Relaxed structures from a DFT study of a Si vacancy near the interface of pseudomorphic Si0.5Ge0.5 on Si(001)

They can include metastable forms and reference structures, such as a clean host or a free molecule. Learned potentials proposed many of the starting structures, and made any amorphous part.

A periodic cell (Ge60Si179, charge +1, net moment 1 μB), relaxed in r2SCAN:
239
Lattice="12.174 0 0 0 12.174 0 0 0 33.1968" pbc="T T T"
Ge 7.898 0.597 0.693
Si 11.579 1.82 0.679
Si 3.033 3.024 0.734
Si 6.659 4.261 0.67
Ge 10.328 5.475 0.669
Ge 1.821 6.672 0.723
Si 5.452 7.965 0.695
Ge 9.104 9.164 0.705
Ge 0.616 10.314 0.708
Si 4.255 11.573 0.734
Ge 0.015 0.025 2.117
Si 3.643 1.211 2.117
Ge 7.24 2.454 2.111
Ge 10.984 3.631 2.101
Si 2.405 4.819 2.116
Ge 6.062 6.107 2.055
Ge 9.774 7.319 2.133
Si 1.218 8.5 2.13
Si 4.883 9.764 2.103
Si 8.47 10.964 2.129
Si 1.855 0.617 3.519
Si 5.437 1.793 3.521
Ge 9.118 3.043 3.523
Si 0.616 4.26 3.522
Ge 4.221 5.476 3.504
Ge 7.888 6.727 3.527
Si 11.626 7.881 3.521
Ge 3.048 9.15 3.514
Si 6.674 10.364 3.514
Ge 10.309 11.558 3.51
Si 6.074 0 4.904
Ge 1.216 2.431 4.945
Ge 4.856 3.621 4.946
Si 0.016 6.067 4.891
Si 3.641 7.307 4.905
Si 7.278 8.563 4.898
Ge 10.985 9.703 4.908
Si 2.459 11.006 4.909
Ge 9.717 1.214 4.992
Ge 8.49 4.874 4.966
Si 7.845 0.617 6.33
Ge 10.388 5.478 6.349
Ge 1.839 6.661 6.314
Ge 5.469 7.905 6.292
Ge 9.116 9.09 6.322
Ge 0.639 10.419 6.335
Si 4.261 11.598 6.281
Si 11.57 1.816 6.375
Si 3.032 3.057 6.365
Si 6.681 4.221 6.355
Ge 3.655 1.218 7.745
Si 7.261 2.416 7.719
Si 10.989 3.628 7.727
Si 2.461 4.852 7.748
Ge 1.202 8.525 7.738
Ge 4.85 9.779 7.702
Ge 8.547 10.988 7.723
Si 0.005 0.04 7.784
Ge 6.081 6.055 7.754
Si 9.718 7.281 7.758
Si 5.484 1.865 9.146
Ge 9.128 3.017 9.079
Si 7.921 6.695 9.124
Ge 6.699 10.368 9.15
Si 10.38 11.549 9.139
Si 1.819 0.62 9.16
Ge 0.629 4.239 9.157
Si 4.246 5.444 9.151
Ge 11.527 7.903 9.18
Ge 3.035 9.153 9.179
Ge 9.739 1.184 10.549
Si 4.838 3.642 10.537
Ge 8.518 4.872 10.517
Si 2.406 11 10.536
Ge 6.111 0.063 10.575
Si 1.269 2.417 10.571
Si 0.039 6.077 10.561
Ge 3.664 7.265 10.58
Ge 7.316 8.499 10.566
Si 10.919 9.755 10.552
Ge 10.377 5.49 11.943
Ge 0.59 10.366 11.934
Si 7.939 0.62 12.006
Ge 11.608 1.806 11.966
Si 3.059 3.047 11.959
Ge 6.674 4.221 11.954
Si 1.827 6.637 11.965
Si 5.496 7.882 11.968
Si 9.13 9.186 11.958
Ge 4.22 11.603 11.95
Ge 1.226 8.486 13.336
Ge 4.894 9.728 13.338
Si 3.658 1.258 13.356
Si 7.341 2.424 13.377
Ge 10.966 3.654 13.407
Si 2.442 4.846 13.363
Ge 6.066 6.076 13.412
Ge 9.7 7.341 13.359
Si 8.568 10.985 13.358
Si 12.165 12.156 13.385
Ge 1.836 0.616 14.741
Ge 5.495 1.831 14.779
Si 9.111 3.062 14.778
Si 0.645 4.271 14.759
Si 4.223 5.447 14.795
Si 7.919 6.664 14.786
Ge 11.55 7.947 14.797
Ge 3.072 9.076 14.787
Ge 6.742 10.38 14.766
Si 10.367 11.563 14.76
Si 6.104 0.004 16.199
Ge 9.742 1.225 16.17
Ge 1.23 2.464 16.195
Si 4.873 3.666 16.184
Si 8.526 4.864 16.165
Ge 0.021 6.069 16.188
Si 3.665 7.249 16.193
Ge 7.328 8.496 16.185
Si 10.956 9.786 16.184
Ge 2.455 10.951 16.196
Si 6.704 4.268 17.537
Si 7.914 0.6 17.576
Si 11.572 1.841 17.591
Si 3.081 3.049 17.581
Si 10.336 5.455 17.556
Si 1.856 6.695 17.579
Si 5.471 7.891 17.558
Si 9.168 9.14 17.567
Si 0.596 10.353 17.566
Si 4.302 11.571 17.57
Si 0.01 0 18.937
Si 3.673 1.21 18.94
Si 7.312 2.444 18.914
Si 2.454 4.872 18.942
Si 6.101 6.083 18.923
Si 9.758 7.297 18.91
Si 1.226 8.526 18.92
Si 4.89 9.733 18.91
Si 8.545 10.946 18.941
Si 10.963 3.667 18.953
Si 1.829 0.606 20.299
Si 5.494 1.838 20.288
Si 9.135 3.042 20.292
Si 0.631 4.285 20.314
Si 4.278 5.478 20.291
Si 7.933 6.695 20.274
Si 11.582 7.897 20.279
Si 3.062 9.139 20.265
Si 6.709 10.34 20.282
Si 10.378 11.559 20.313
Si 6.102 0.004 21.633
Si 8.539 4.875 21.647
Si 3.668 7.325 21.64
Si 7.325 8.518 21.635
Si 9.745 1.209 21.654
Si 1.227 2.438 21.657
Si 4.883 3.663 21.655
Si 0.035 6.133 21.701
Si 10.991 9.694 21.679
Si 2.454 10.929 21.667
Si 7.916 0.605 23.007
Si 11.579 1.795 23.003
Si 3.042 3.09 23.005
Si 6.711 4.271 23.01
Si 10.369 5.473 23.012
Si 1.863 6.831 23.044
Si 5.5 7.92 22.99
Si 9.139 9.117 23.009
Si 0.66 10.273 23.042
Si 4.273 11.593 22.995
Si 4.838 9.738 24.333
Si 3.643 1.244 24.36
Si 7.308 2.436 24.362
Si 10.967 3.632 24.369
Si 2.422 4.944 24.368
Si 6.092 6.097 24.363
Si 9.764 7.303 24.372
Si 8.508 10.944 24.358
Si 0.008 12.113 24.382
Si 2.969 9.103 25.609
Si 1.819 0.622 25.718
Si 5.474 1.832 25.715
Si 9.13 3.042 25.724
Si 0.607 4.283 25.718
Si 4.266 5.479 25.721
Si 7.92 6.698 25.725
Si 11.57 7.957 25.721
Si 6.67 10.339 25.719
Si 10.326 11.559 25.731
Si 3.595 7.314 27.027
Si 2.387 10.92 27.017
Si 9.728 1.219 27.085
Si 1.21 2.451 27.077
Si 4.867 3.651 27.081
Si 8.52 4.87 27.082
Si 12.17 6.117 27.064
Si 7.287 8.519 27.074
Si 10.932 9.74 27.091
Si 6.067 12.169 27.067
Si 7.893 0.606 28.437
Si 11.559 1.833 28.438
Si 3.037 3.048 28.436
Si 6.689 4.259 28.441
Si 10.341 5.491 28.435
Si 1.812 6.704 28.438
Si 5.442 7.922 28.407
Si 0.594 10.353 28.433
Si 4.234 11.538 28.401
Si 9.101 9.134 28.451
Si 0.002 0.008 29.797
Si 3.627 1.201 29.775
Si 7.286 2.428 29.803
Si 10.951 3.659 29.798
Si 2.429 4.876 29.797
Si 6.052 6.088 29.779
Si 9.716 7.306 29.8
Si 1.205 8.534 29.797
Si 4.846 9.733 29.78
Si 8.498 10.965 29.807
Si 7.876 6.702 31.149
Si 11.548 7.921 31.149
Si 10.344 11.575 31.147
Si 1.825 0.605 31.17
Si 5.448 1.816 31.152
Si 9.12 3.04 31.153
Si 0.609 4.258 31.156
Si 4.247 5.481 31.169
Si 3.034 9.133 31.16
Si 6.665 10.35 31.153
Si 9.756 1.224 32.517
Si 1.226 2.437 32.531
Si 4.831 3.641 32.529
Si 8.468 4.858 32.498
Si 12.168 6.093 32.489
Si 3.656 7.319 32.525
Si 7.263 8.524 32.513
Si 10.944 9.75 32.5
Si 2.461 10.959 32.532
Si 6.039 12.165 32.516

A periodic cell (Ge60Si179, charge +1, net moment 1 μB), relaxed in r2SCAN:
239
Lattice="12.174 0 0 0 12.174 0 0 0 33.1968" pbc="T T T"
Ge 7.894 0.593 0.697
Si 11.576 1.817 0.68
Si 3.031 3.021 0.735
Si 6.656 4.258 0.672
Ge 10.325 5.472 0.669
Ge 1.819 6.669 0.723
Si 5.45 7.962 0.697
Ge 9.102 9.161 0.707
Ge 0.613 10.311 0.709
Si 4.252 11.57 0.735
Ge 0.013 0.023 2.118
Si 3.641 1.208 2.118
Ge 7.238 2.451 2.113
Ge 10.982 3.629 2.101
Si 2.403 4.816 2.117
Ge 6.06 6.104 2.057
Ge 9.772 7.316 2.134
Si 1.216 8.497 2.13
Si 4.88 9.761 2.104
Si 8.468 10.96 2.131
Si 1.852 0.615 3.521
Si 5.435 1.791 3.522
Ge 9.116 3.041 3.524
Si 0.614 4.258 3.522
Ge 4.219 5.474 3.506
Ge 7.887 6.726 3.528
Si 11.624 7.879 3.522
Ge 3.046 9.148 3.515
Si 6.671 10.362 3.516
Ge 10.308 11.556 3.511
Ge 1.214 2.43 4.945
Ge 4.855 3.62 4.947
Si 0.015 6.066 4.892
Si 3.639 7.306 4.906
Si 7.277 8.561 4.9
Ge 10.984 9.702 4.909
Si 2.458 11.004 4.91
Si 6.073 12.172 4.905
Ge 9.716 1.212 4.993
Ge 8.489 4.873 4.967
Si 7.844 0.616 6.33
Ge 10.387 5.477 6.35
Ge 1.837 6.66 6.315
Ge 5.467 7.904 6.293
Ge 9.114 9.089 6.323
Ge 0.638 10.418 6.336
Si 4.26 11.597 6.282
Si 11.569 1.816 6.376
Si 3.03 3.056 6.366
Si 6.68 4.221 6.356
Ge 3.654 1.217 7.746
Si 7.26 2.416 7.719
Si 10.988 3.627 7.728
Si 2.46 4.852 7.749
Ge 1.201 8.525 7.739
Ge 4.849 9.779 7.703
Ge 8.546 10.988 7.724
Si 0.004 0.039 7.785
Ge 6.08 6.054 7.755
Si 9.717 7.281 7.759
Si 5.483 1.865 9.147
Ge 9.127 3.017 9.08
Si 7.921 6.696 9.125
Si 10.379 11.549 9.14
Si 1.818 0.621 9.161
Ge 0.628 4.239 9.158
Si 4.245 5.444 9.152
Ge 11.526 7.903 9.181
Ge 3.033 9.153 9.18
Ge 6.698 10.368 9.15
Si 4.837 3.642 10.538
Ge 8.518 4.873 10.518
Si 2.405 11.001 10.537
Ge 6.11 0.064 10.575
Ge 9.739 1.185 10.55
Si 1.268 2.418 10.573
Si 0.038 6.078 10.562
Ge 3.664 7.266 10.581
Ge 7.316 8.5 10.567
Si 10.918 9.756 10.553
Ge 10.377 5.491 11.943
Ge 0.589 10.367 11.936
Si 7.939 0.621 12.007
Ge 11.607 1.808 11.967
Si 3.058 3.048 11.96
Ge 6.673 4.223 11.954
Si 1.827 6.638 11.966
Si 5.495 7.884 11.968
Si 9.13 9.187 11.959
Ge 4.22 11.605 11.951
Ge 1.225 8.487 13.337
Ge 4.893 9.73 13.338
Si 3.658 1.26 13.358
Si 7.341 2.426 13.377
Ge 10.966 3.656 13.408
Si 2.442 4.848 13.364
Ge 6.066 6.078 13.411
Ge 9.701 7.342 13.359
Si 8.568 10.987 13.359
Si 12.165 12.158 13.386
Ge 1.836 0.618 14.743
Ge 5.496 1.833 14.78
Si 9.11 3.064 14.78
Si 0.645 4.273 14.76
Si 4.223 5.45 14.794
Si 7.92 6.666 14.785
Ge 11.55 7.949 14.797
Ge 3.072 9.078 14.788
Ge 6.742 10.382 14.766
Si 10.367 11.565 14.761
Si 6.107 0.006 16.2
Ge 9.741 1.228 16.171
Ge 1.23 2.467 16.196
Si 4.874 3.67 16.184
Si 8.524 4.867 16.166
Ge 0.021 6.071 16.188
Si 3.666 7.252 16.193
Ge 7.329 8.498 16.183
Si 10.956 9.789 16.185
Ge 2.456 10.954 16.197
Si 6.702 4.271 17.541
Si 7.915 0.6 17.58
Si 11.573 1.843 17.592
Si 3.083 3.054 17.581
Si 10.335 5.458 17.556
Si 1.856 6.699 17.578
Si 5.473 7.893 17.557
Si 9.167 9.143 17.566
Si 0.596 10.356 17.566
Si 4.304 11.575 17.569
Si 0.011 0.004 18.938
Si 3.675 1.216 18.937
Si 7.312 2.446 18.916
Si 2.452 4.876 18.944
Si 6.097 6.088 18.928
Si 9.755 7.3 18.908
Si 1.227 8.529 18.921
Si 4.895 9.737 18.907
Si 8.55 10.947 18.946
Si 10.96 3.669 18.953
Si 1.834 0.613 20.294
Si 5.494 1.843 20.289
Si 9.135 3.04 20.294
Si 0.63 4.284 20.313
Si 4.272 5.484 20.298
Si 7.932 6.697 20.276
Si 11.578 7.9 20.275
Si 3.067 9.147 20.26
Si 6.712 10.342 20.284
Si 10.386 11.553 20.319
Si 6.106 0.009 21.633
Si 8.535 4.873 21.646
Si 3.661 7.34 21.646
Si 7.33 8.52 21.639
Si 9.75 1.206 21.655
Si 1.225 2.439 21.658
Si 4.879 3.668 21.658
Si 0.022 6.133 21.694
Si 11.01 9.691 21.689
Si 2.46 10.941 21.657
Si 7.92 0.603 23.008
Si 11.586 1.778 23.007
Si 3.034 3.103 23.006
Si 6.708 4.271 23.012
Si 10.364 5.463 23.013
Si 1.837 6.852 23.037
Si 5.5 7.925 22.992
Si 9.149 9.113 23.012
Si 0.709 10.226 23.05
Si 4.276 11.603 22.99
Si 4.844 9.75 24.332
Si 3.64 1.253 24.359
Si 7.307 2.434 24.362
Si 10.966 3.62 24.369
Si 2.406 4.964 24.371
Si 6.085 6.098 24.364
Si 9.756 7.291 24.375
Si 8.514 10.941 24.358
Si 0.024 12.085 24.375
Si 2.977 9.124 25.609
Si 1.819 0.62 25.717
Si 5.473 1.833 25.715
Si 9.13 3.036 25.725
Si 0.601 4.278 25.721
Si 4.258 5.483 25.72
Si 7.914 6.691 25.726
Si 11.558 7.919 25.738
Si 6.677 10.341 25.72
Si 10.337 11.548 25.726
Si 3.586 7.32 27.022
Si 2.388 10.927 27.024
Si 9.731 1.209 27.081
Si 1.207 2.447 27.077
Si 4.861 3.652 27.08
Si 8.515 4.863 27.084
Si 12.157 6.096 27.084
Si 7.285 8.516 27.074
Si 10.935 9.729 27.088
Si 6.067 12.17 27.067
Si 7.895 0.602 28.435
Si 11.557 1.828 28.438
Si 3.034 3.045 28.436
Si 6.684 4.256 28.441
Si 10.332 5.477 28.448
Si 1.808 6.701 28.439
Si 5.438 7.921 28.405
Si 0.593 10.347 28.433
Si 4.237 11.538 28.406
Si 9.102 9.129 28.45
Si -0.001 0.003 29.797
Si 3.625 1.2 29.778
Si 7.284 2.423 29.802
Si 10.944 3.648 29.805
Si 2.427 4.873 29.797
Si 6.048 6.086 29.778
Si 9.712 7.301 29.803
Si 1.202 8.53 29.799
Si 4.844 9.73 29.781
Si 8.497 10.96 29.806
Si 11.545 7.918 31.15
Si 10.341 11.571 31.148
Si 1.822 0.601 31.17
Si 5.447 1.812 31.154
Si 9.114 3.033 31.159
Si 0.606 4.254 31.156
Si 4.244 5.478 31.17
Si 7.871 6.699 31.15
Si 3.032 9.13 31.161
Si 6.664 10.346 31.154
Si 9.752 1.218 32.521
Si 1.224 2.434 32.532
Si 4.83 3.638 32.53
Si 8.464 4.854 32.499
Si 12.165 6.09 32.49
Si 3.654 7.316 32.526
Si 7.26 8.521 32.515
Si 10.941 9.747 32.501
Si 2.459 10.956 32.533
Si 6.037 12.162 32.517

A periodic cell (Ge60Si179, charge +1, net moment 1 μB), relaxed in r2SCAN:
239
Lattice="12.174 0 0 0 12.174 0 0 0 33.1968" pbc="T T T"
Ge 7.913 0.591 0.691
Si 11.592 1.809 0.68
Si 3.047 3.014 0.734
Si 6.675 4.254 0.669
Ge 10.343 5.466 0.672
Ge 1.834 6.664 0.722
Si 5.467 7.958 0.691
Ge 9.117 9.156 0.706
Ge 0.63 10.305 0.707
Si 4.275 11.563 0.725
Ge 0.026 0.015 2.118
Si 3.658 1.201 2.112
Ge 7.252 2.448 2.11
Ge 10.996 3.622 2.102
Si 2.416 4.811 2.115
Ge 6.074 6.1 2.052
Ge 9.783 7.311 2.134
Si 1.229 8.492 2.129
Si 4.895 9.757 2.1
Si 8.482 10.958 2.127
Si 1.866 0.612 3.516
Si 5.446 1.79 3.52
Ge 9.127 3.039 3.524
Si 0.625 4.255 3.522
Ge 4.229 5.473 3.502
Ge 7.896 6.724 3.528
Si 11.634 7.878 3.521
Ge 3.057 9.147 3.512
Si 6.683 10.362 3.512
Ge 10.318 11.554 3.511
Ge 1.224 2.426 4.943
Ge 4.862 3.619 4.945
Si 0.021 6.064 4.891
Si 3.646 7.305 4.903
Si 7.284 8.561 4.897
Ge 10.991 9.7 4.909
Si 2.466 11.003 4.907
Si 6.08 12.172 4.903
Ge 9.724 1.21 4.992
Ge 8.495 4.871 4.966
Si 7.848 0.619 6.33
Ge 10.391 5.48 6.349
Ge 1.842 6.663 6.313
Ge 5.472 7.907 6.292
Ge 9.118 9.092 6.323
Ge 0.643 10.421 6.334
Si 4.265 11.6 6.28
Si 11.575 1.818 6.374
Si 3.035 3.058 6.365
Si 6.684 4.223 6.355
Ge 3.655 1.22 7.745
Si 7.261 2.418 7.719
Si 10.988 3.629 7.726
Si 2.46 4.854 7.747
Ge 1.201 8.527 7.737
Ge 4.85 9.782 7.702
Ge 8.547 10.991 7.723
Si 0.005 0.041 7.784
Ge 6.08 6.057 7.753
Si 9.717 7.283 7.758
Si 5.481 1.871 9.146
Ge 9.126 3.022 9.079
Si 4.243 5.45 9.15
Si 7.919 6.701 9.124
Ge 6.697 10.375 9.15
Si 10.377 11.555 9.14
Si 1.817 0.627 9.16
Ge 0.625 4.246 9.156
Ge 11.524 7.91 9.18
Ge 3.032 9.16 9.178
Si 4.831 3.648 10.536
Ge 8.512 4.878 10.517
Si 2.401 11.007 10.537
Ge 6.105 0.07 10.575
Ge 9.733 1.19 10.551
Si 1.26 2.425 10.571
Si 0.031 6.085 10.561
Ge 3.658 7.272 10.579
Ge 7.312 8.507 10.565
Si 10.913 9.761 10.553
Ge 10.367 5.502 11.944
Ge 0.583 10.378 11.935
Si 7.931 0.629 12.008
Ge 11.597 1.818 11.97
Si 3.048 3.059 11.957
Ge 6.664 4.231 11.954
Si 1.819 6.649 11.964
Si 5.489 7.894 11.966
Si 9.123 9.195 11.96
Ge 4.213 11.614 11.951
Ge 1.214 8.497 13.336
Ge 4.884 9.737 13.337
Si 3.643 1.271 13.353
Si 7.327 2.434 13.378
Ge 10.951 3.667 13.41
Si 2.43 4.86 13.361
Ge 6.055 6.089 13.409
Ge 9.688 7.351 13.363
Si 8.557 10.995 13.361
Si 12.154 12.167 13.387
Ge 1.824 0.631 14.744
Ge 5.475 1.845 14.776
Si 9.092 3.079 14.782
Si 0.631 4.288 14.757
Si 4.21 5.466 14.79
Si 7.903 6.677 14.79
Ge 11.538 7.962 14.798
Ge 3.059 9.091 14.787
Ge 6.729 10.39 14.769
Si 10.354 11.577 14.763
Si 6.076 0.017 16.193
Ge 9.723 1.242 16.168
Ge 1.214 2.484 16.192
Si 4.856 3.688 16.178
Si 8.503 4.881 16.175
Ge 0.005 6.084 16.189
Si 3.648 7.265 16.193
Ge 7.311 8.506 16.192
Si 10.939 9.8 16.186
Ge 2.438 10.964 16.197
Si 6.673 4.288 17.549
Si 7.882 0.618 17.562
Si 11.557 1.861 17.587
Si 3.07 3.074 17.575
Si 10.318 5.473 17.559
Si 1.84 6.714 17.58
Si 5.448 7.907 17.567
Si 9.15 9.155 17.57
Si 0.577 10.37 17.567
Si 4.28 11.582 17.577
Si 12.162 0.025 18.928
Si 3.654 1.237 18.927
Si 7.288 2.457 18.911
Si 2.436 4.893 18.944
Si 6.065 6.105 18.944
Si 9.744 7.314 18.918
Si 1.206 8.543 18.922
Si 4.859 9.742 18.927
Si 8.508 10.972 18.921
Si 10.946 3.686 18.954
Si 1.818 0.628 20.281
Si 5.474 1.843 20.288
Si 9.114 3.053 20.284
Si 0.619 4.301 20.316
Si 4.235 5.5 20.327
Si 7.912 6.708 20.276
Si 11.566 7.922 20.29
Si 3.025 9.152 20.291
Si 6.689 10.35 20.283
Si 10.335 11.585 20.28
Si 6.075 0.005 21.64
Si 9.723 1.226 21.644
Si 1.208 2.453 21.648
Si 8.516 4.881 21.637
Si 7.306 8.528 21.64
Si 10.952 9.754 21.636
Si 4.867 3.668 21.658
Si 0.018 6.15 21.708
Si 3.609 7.352 21.7
Si 2.412 10.97 21.652
Si 7.901 0.608 23.001
Si 11.553 1.835 22.995
Si 3.038 3.054 23
Si 6.702 4.267 23.007
Si 10.348 5.478 22.998
Si 5.483 7.918 23.001
Si 9.134 9.14 22.996
Si 0.587 10.359 22.999
Si 4.242 11.571 22.997
Si 1.81 6.771 23.14
Si 9.809 7.327 24.339
Si 4.79 9.716 24.344
Si 12.153 12.173 24.348
Si 3.639 1.224 24.362
Si 7.303 2.434 24.361
Si 10.961 3.658 24.362
Si 2.446 4.889 24.383
Si 6.114 6.098 24.361
Si 8.488 10.947 24.355
Si 1.812 0.591 25.707
Si 5.477 1.816 25.715
Si 9.137 3.033 25.717
Si 0.622 4.238 25.725
Si 4.295 5.46 25.732
Si 7.962 6.7 25.72
Si 11.678 7.898 25.68
Si 2.931 9.025 25.651
Si 6.65 10.325 25.714
Si 10.329 11.557 25.709
Si 11.008 9.728 27.029
Si 2.396 10.896 27.011
Si 9.737 1.206 27.081
Si 1.223 2.413 27.083
Si 4.885 3.632 27.085
Si 8.538 4.861 27.075
Si 0.043 6.082 27.066
Si 3.637 7.285 27.058
Si 7.308 8.513 27.064
Si 6.074 12.156 27.067
Si 7.906 0.593 28.43
Si 11.57 1.813 28.439
Si 3.05 3.029 28.437
Si 6.709 4.245 28.441
Si 10.359 5.479 28.429
Si 5.479 7.9 28.422
Si 9.152 9.109 28.407
Si 0.615 10.342 28.437
Si 4.242 11.521 28.397
Si 1.844 6.679 28.457
Si 3.642 1.184 29.774
Si 7.305 2.414 29.802
Si 10.973 3.646 29.793
Si 2.449 4.852 29.808
Si 6.08 6.07 29.788
Si 9.742 7.297 29.789
Si 1.224 8.518 29.796
Si 4.866 9.72 29.776
Si 8.539 10.945 29.778
Si 0.014 12.168 29.801
Si 5.465 1.803 31.149
Si 9.138 3.031 31.15
Si 7.902 6.69 31.149
Si 11.567 7.91 31.149
Si 6.698 10.333 31.133
Si 10.36 11.56 31.148
Si 1.841 0.592 31.17
Si 0.625 4.243 31.161
Si 4.267 5.466 31.173
Si 3.053 9.121 31.158
Si 9.772 1.213 32.515
Si 1.24 2.422 32.533
Si 4.849 3.627 32.529
Si 8.49 4.847 32.498
Si 0.008 6.081 32.49
Si 3.672 7.307 32.523
Si 7.282 8.514 32.507
Si 10.958 9.737 32.502
Si 2.477 10.946 32.53
Si 6.066 12.15 32.504
